compound; functional; remark; activation barrier from the adsorbed reactant [eV]
loss of one H atom from adsorbed CH3CHOH to the Ru(0001) surface, leaving CH2CHOH* and H*; r2SCAN+rVV10//rev-vdW-DF2; the same calculation in rev-vdW-DF2 missed its lab check; 0.40